compound  space group  method  n-type pinning energy below the conduction band minimum [eV]
C10H14N8O4S2  P21/c  r²SCAN+rVV10 with HSE06 band edges  2.86
Ga6O14Sr5  P2_1/c, No. 14  r²SCAN with HSE06 band edges  0.53